DFT results

Ag₆CdGa (space group P4/mmm) by PET-OMat-S (machine-learned potential) => elastic constant C44 32.96 GPa, Poisson's ratio (Voigt–Reuss–Hill average) 0.394
IrCo2 (space group P-3m1), +1.6% biaxial strain in the (0001) plane by r2SCAN+rVV10 => calculated Eg 0.00 eV
RbBe₄As₃ (space group P4/mmm) by DFT-HSE06 => atomic volume 17.9 Å³/atom
Y₄FeRuCo₂ (space group Pm), +1.5% biaxial strain parallel to (010) by DFT-HSE06 (remark: doubtful: the cell isn't fully relaxed) => atomic volume 22.8 Å³/atom
Sr₄GaSi₃ (space group Pmm2) by DFT-r2SCAN => atomic volume 28.6 Å³/atom
MnCo2Al3 (space group P4/mmm) by DFT-r2SCAN (remark: doubtful: the cell isn't fully relaxed) => density of states N(E) averaged over approximately EF ± 0.2 eV 0.507 states/eV per atom, spin polarisation near the Fermi level 15.83 %, largest atomic spin magnetic moment 2.712 μ_B
AlBN2 (space group P-4m2), +1.5% biaxial strain in the (110) plane by DFT-PBEsol => εs 9.9
LiVPtHg (space group F-43m) by DFT-PBEsol => CBM effective mass 0.47 mₑ